| Crystal | Space group | Method | Remark | ω<sub>max</sub>(Γ) [cm-1] |
|---|---|---|---|---|
| Au<sub>3</sub>CsSe<sub>2</sub> | P-3m1, trigonal | PBE | without LO-TO splitting | 232 |